DFT results

Crystal & System & Functional & Remark & Result \\
\hline
pristine W(110) & tetrakis(dimethylamido)zirconium adsorbed on a full inhibitor layer of acetylacetone (enol) (bound by Hacac → C5H7O2* + ½ H2; 2.7 per nm²), less one molecule per cell,, in-plane cell area 1.48 nm², pressure of the gas 10 Pa & transition-state theory on r2SCAN+rVV10 & not checked against measurements; with estimated vibrations & log10(θ) at adsorption-desorption equilibrium for the intact molecule, 250 °C, reactions ignored -10.4 \\
SiOCH, modeled as methylated amorphous SiO₂ with 2.8 Si-CH₃ and 1.4 OH per nm² & (benzene)(1,3-cyclohexadiene)ruthenium adsorbed on a full inhibitor layer of (dimethylamino)trimethylsilane (bound by SiMe3(NMe2) + H* → SiC3H9* + C2H7N; 0.7 per nm²), in-plane cell area 1.45 nm², pressure of the gas 10 Pa & transition-state theory on HSE06-D3(BJ)//r2SCAN+rVV10 & not checked against measurements; one patch of a glass that a learned potential made; the slab may have a lower form; with estimated vibrations & log10(θ) at adsorption-desorption equilibrium for the intact molecule, 250 °C, reactions ignored -7.7 \\
hydroxylated (1̄11) surface of monoclinic ZrO₂, with 4.5 bridging OH groups per nm² & bis(ethylcyclopentadienyl)ruthenium adsorbed on a full inhibitor layer of 3-hexyne (bound by hexyne + H* → C6H11*; 3.0 per nm²), in-plane cell area 1.33 nm², pressure of the gas 10 Pa & transition-state theory on HSE06-D3(BJ)//r2SCAN+rVV10 & not checked against measurements; with estimated vibrations & log10(θ) at adsorption-desorption equilibrium for the intact molecule, 250 °C, reactions ignored -8.5 \\
a-HfO₂ with a surface OH coverage of 6.7 per nm² & butylamine adsorbed, in-plane cell area 1.19 nm², pressure of the gas 10 Pa & transition-state theory on ωB97M-V//r2SCAN+rVV10 & not checked against measurements; one patch of a glass that a learned potential made & log10(θ) at adsorption-desorption equilibrium for the intact molecule, 250 °C, reactions ignored -0.2 \\
a-Al₂O₃ with a surface OH coverage of 7.2 per nm² & MoO2Cl2 adsorbed on a full inhibitor layer of CF3C2H4SH (bound by CF3C2H4SH + OH* → C3H4SF3* + H2O; 2.7 per nm²), in-plane cell area 1.11 nm², pressure of the gas 10 Pa & transition-state theory on ωB97M-V//r2SCAN+rVV10 & not checked against measurements; one patch of a glass that a learned potential made; the slab has a lower form; with estimated vibrations & log10(θ) at adsorption-desorption equilibrium for the intact molecule, 400 °C, reactions ignored -4.1 \\
pristine Mo(110) & MoO2Cl2 adsorbed on a full inhibitor layer of pivalic acid (bound by tBuCOOH → C5H9O* + O* + ½ H2; 2.6 per nm²), less one molecule per cell,, in-plane cell area 1.54 nm², pressure of the gas 10 Pa & transition-state theory on rev-vdW-DF2//r2SCAN+rVV10 & not checked against measurements; with estimated vibrations & log10(θ) at adsorption-desorption equilibrium for the intact molecule, 400 °C, reactions ignored 0.0 \\
Cu2O(100) with 5.6 bridging OH per nm² (a model of copper's native oxide) & (cyclopentadienyl)trimethoxohafnium adsorbed, 1.43 nm² cell, gas at 10 Pa & transition-state theory on rev-vdW-DF2//r2SCAN+rVV10 & not checked against measurements & log10(θ) at adsorption-desorption equilibrium for the intact molecule, 250 °C, reactions ignored -9.5 \\
pristine Ru(0001) & HfCl4 adsorbed on a full inhibitor layer of ethanol (bound by EtOH → C2H5O* + ½ H2; 5.7 per nm²), less one molecule per cell,, in-plane cell area 1.57 nm², pressure of the gas 10 Pa & transition-state theory on optB88-vdW//r2SCAN+rVV10 & not checked against measurements; the inhibitors move aside, over an unknown barrier; with estimated vibrations & log10(θ) at adsorption-desorption equilibrium for the intact molecule, 250 °C, reactions ignored 0.0 \\
bare C54-TiSi2(001) & MoO2Cl2 adsorbed on a full inhibitor layer of ethanol (bound by EtOH → C2H5O* + H*; 5.1 per nm²), less one molecule per cell,, 1.57 nm² cell, gas at 10 Pa & transition-state theory on rev-vdW-DF2//r2SCAN+rVV10 & not checked against measurements; the slab has a lower form; with estimated vibrations & log10(θ) at adsorption-desorption equilibrium for the intact molecule, 400 °C, reactions ignored -3.5 \\
a-TiO₂ with a surface OH coverage of 4.1 per nm² & H2 adsorbed on a full inhibitor layer of (dimethylamino)trimethylsilane (bound by SiMe3(NMe2) + H* → SiC3H9* + C2H7N; 3.4 per nm²), in-plane cell area 1.46 nm², pressure of the gas 10 Pa & transition-state theory on HSE06-D3(BJ)//r2SCAN+rVV10 & r2SCAN+rVV10 missed its lab check on layers' densities and losses; one patch of a glass that a learned potential made & log10(θ) at adsorption-desorption equilibrium for the intact molecule, 250 °C, reactions ignored -8.0 \\
a-Si₃N₄ with 4.3 NH₂/nm² and 4.3 NH/nm² & tetrakis(dimethylamido)titanium adsorbed on a full inhibitor layer of acetic acid (bound by AcOH + NH2* → C2H3O2* + NH3; 4.3 per nm²), less one molecule per cell,, in-plane cell area 1.16 nm², pressure of the gas 10 Pa & transition-state theory on optB88-vdW//r2SCAN+rVV10 & not checked against measurements; one patch of a glass that a learned potential made; the slab has a lower form; with estimated vibrations & log10(θ) at adsorption-desorption equilibrium for the intact molecule, 250 °C, reactions ignored -5.3 \\
hexagonal La₂O₃(0001) surface with a hydroxyl density of 10.0 OH/nm² & aniline adsorbed, in-plane cell area 1.20 nm², pressure of the gas 10 Pa & transition-state theory on r2SCAN+rVV10 & not checked against measurements; includes a rearrangement of the surface; the slab has a lower form; the surface has many forms, and lower ones may exist & log10(θ) at adsorption-desorption equilibrium for the intact molecule, 250 °C, reactions ignored -3.5 \\